Computed values

Ag$_4$Al$_3$InMg$_2$Sr$_2$ (Cm, monoclinic); AM05 (remark: doubtful: it includes the strain energy of another functional's geometry); energy of mixing from SrMgAg2In2 and SrMgAg2Al2 in the P-3m1 structure 2.635 meV/atom